According to r²SCAN, LaBi2TaO7 (Imma) has a K/G of 2.12, a P-wave velocity V_P of 5.26 km/s, a v_t of 2.83 km/s, an average sound velocity of 3.16 km/s, a θ_D of 382 K and a minimum lattice thermal conductivity of 1.0 W/mK.